Computed values

formula  symmetry  theory  result
Bi1 O6 Ru1 Sr2  P2_1/c, monoclinic  DFT-r2SCAN  C11 197 GPa; C12 127 GPa; C13 89.1 GPa; C22 209 GPa; C23 82.7 GPa; C33 238 GPa
La2 Mg1 O6 Ti1  C2/m, monoclinic  DFT-r2SCAN  C44 78.5 GPa; C55 92.6 GPa; C66 64.8 GPa; C15 -19.5 GPa; C25 -4.1 GPa; C35 -18.9 GPa
BaFeTeO6  P312  r2SCAN+U  C11 186 GPa; C12 89.9 GPa; C13 52.5 GPa; C33 116 GPa; C44 35.7 GPa; C15 -17.7 GPa
Ca2Au3  Immm  DFT-r2SCAN  C44 19.2 GPa; C55 25.5 GPa; C66 40.0 GPa
Ba2 Bi1 O5 Sr1  Cmc2_1, orthorhombic  DFT-r2SCAN  C44 36.2 GPa; C55 25.0 GPa; C66 38.9 GPa
AgPtAuO4  Imma  DFT-r2SCAN  C11 143 GPa; C12 72.0 GPa; C13 111 GPa; C22 209 GPa; C23 102 GPa; C33 189 GPa
orthorhombic CsPbCl3  Pnma, orthorhombic  r2SCAN+rVV10  C44 6.9 GPa; C55 14.9 GPa; C66 7.9 GPa
Ru1 Ta4  I4/m, tetragonal  DFT-r2SCAN  C16 -5.2 GPa